First-principles data

G0W0 from r²SCAN gives Ru4SiTi3 [R-3m] an inelastic mean free path (IMFP) of 5 eV electrons from G₀W₀ of 1.3 nm.

G0W0 from r²SCAN gives YPtBi (yttrium platinum bismuth) [F-43m] an inelastic mean free path (IMFP) of 5 eV electrons from G₀W₀ of 2.1 nm.